DFT results

[GGA-PBEsol] AlInGa2PSb3 (P1), P1 order with 50% unlike pairs: heat of formation = -0.11 eV atom⁻¹
[DFT-LDA] hafnium diselenide (HfSe2) (R-3m) (remark: doubtful: it includes the strain energy of another functional's geometry): heat of formation = -1.30 eV atom⁻¹